formula	space group	method	formation enthalpy [eV atom⁻¹]
Cu2LiS4V	P-42m	HSE06 hybrid DFT	-0.90
Ag2Ba2S2Se	C2/m	r2SCAN meta-GGA	-1.42